## L10 FeNi
r2SCAN results
bulk modulus: 196 GPa